Task: estimate the PBEsol on r2SCAN geometries result for borosilicate glass with four B for every 15 Si, containing one interstitial Ru atom (net charge +2, Fermi energy at midgap, cell average over ground-state sites) (remark: not checked against measurements; the glass is a bond-switching model; this method may prefer other sites).
Answer: solution energy referenced to bulk Ru 7.85 eV and E_sol vs. isolated Ru atom 0.08 eV

Task: estimate the RPBE on r2SCAN geometries result for an extra Rh atom in amorphous ZrB2 (relaxed from the largest voids, mean over sites) (remark: not checked against measurements; a learned potential made the glass).
Answer: solution energy referenced to bulk Rh -0.71 eV